First-principles data

A Zn atom (bonded to 4 O; 3.63 Å from the defect) at an O vacancy holding one H (charge -1; as H on metal; the missing O was bonded to 1 In, 1 Ga and 1 Zn; nearest metals Ga at 1.4 Å, In at 1.7 Å, Zn at 2.2 Å, Zn at 3.3 Å and In at 3.5 Å) in amorphous form of InGaZnO4 was studied in HSE06 on r2SCAN geometries (remark: such values missed their lab check; a learned potential made the glass; metals trap two of the electrons, and in HSE06 such forms are almost never as stable as charge +1), where its ⁶⁷Zn quadrupolar coupling constant C_Q equals -23.7 MHz.